When AgNiAs<sub>2</sub> [P-3m1, #164] is calculated with r2SCAN, the per-atom electron population of the occupied Ni(3d) states is 8.8, the barycentre of the filled part of the Ni 3d band referenced to the Fermi energy is -2.50 eV, the per-atom electron population of the occupied Ag(4d) states is 9.8, the barycentre of the filled part of the Ag 4d band referenced to the Fermi energy is -4.91 eV, the per-atom electron population of the occupied As(4s) states is 1.8 and the barycentre of the filled part of the As 4s band referenced to the Fermi energy is -11.29 eV. When PdNi<sub>2</sub>As [Cmcm, #63] is calculated with r2SCAN, the bulk modulus B<sub>0</sub> is 178 GPa. We ran r²SCAN+rVV10 on La3BiNTe [P21/m] and found that its imaginary part of the interband dielectric function at 0.5 eV is 13, its imaginary part of the interband dielectric function at 0.75 eV is 7.4, its imaginary part of the interband dielectric function at 1 eV is 4.1, its imaginary part of the interband dielectric function at 1.25 eV is 3.5, its imaginary part of the interband dielectric function at 1.5 eV is 3.6 and its imaginary part of the interband dielectric function at 2 eV is 6.1. When Zn3Te2Se [Cc] is calculated with r²SCAN+SOC, the SOC-induced split-off energy of the valence band is 0.72 eV, the spin splitting ΔE<sub>VB</sub> is 0.00 meV, the spin-splitting parameter α of the valence band is 0.06 eV Å and the spin splitting Δ<sub>CB</sub> is 0.00 meV. When C11H17N3O4S [P-1] is calculated with r²SCAN+rVV10, the ΔE<sub>f</sub> is -0.25 eV atom⁻¹. We ran r2SCAN on PdLi<sub>2</sub> [P6/mmm, #191] and found that its Fermi-level DOS projected onto Pd 4d orbitals (per eV per Pd atom) is 0.14. We ran r2SCAN on Bi2MgTiO6 [P21/c] and found that its energy spacing of the two uppermost valence bands is 0.00 eV. When AuPt<sub>3</sub>Ca<sub>2</sub>Ge<sub>4</sub> [P-4m2, #115] is calculated with r2SCAN, the mean atoms-in-molecules (AIM) basin volume for Ca is 13.8 Å^3, the mean atoms-in-molecules (AIM) basin volume for Pt is 24.9 Å^3, the mean atoms-in-molecules (AIM) basin volume for Au is 22.9 Å^3 and the mean atoms-in-molecules (AIM) basin volume for Ge is 16.7 Å^3. When Ni<sub>3</sub>Ba<sub>2</sub>As<sub>4</sub> [Fmmm, #69] is calculated with r2SCAN, the distance between the nearest nickel and arsenic atoms is 2.31 angstrom and the distance between the nearest barium and arsenic atoms is 3.34 angstrom. We ran r²SCAN+SOC on SnAlFe<sub>6</sub> [P4/mmm, #123] and found that its magnetic anisotropy energy density is 1.34 MJ/m³, its anisotropy energy E<sub>ani</sub> is 0.14 meV per magnetic atom, its anisotropy field is 2.0 T, its hardness parameter κ is 0.76, its theoretical (BH)_max is 586 kJ/m³ and its spin-only saturation magnetization μ₀M_s is 1.72 T. We ran r2SCAN on UPa<sub>3</sub>Na<sub>4</sub>N<sub>8</sub> [R-3m, #166] and found that its per-atom electron population of the occupied Pa(6d) states is 1.9, its band center ε_6d − E<sub>VBM</sub> of occupied Pa states is -3.47 eV, its per-atom electron population of the occupied Pa(5f) states is 1.5, its band center ε_5f − E<sub>VBM</sub> of occupied Pa states is -2.23 eV, its per-atom electron population of the occupied U(6d) states is 1.8 and its band center ε_6d − E<sub>VBM</sub> of occupied U states is -3.43 eV. We ran r2SCAN on Cu<sub>6</sub>TlO<sub>8</sub>I [Fm-3m, #225] and found that its average volume per atom is 12.3 Å3/atom.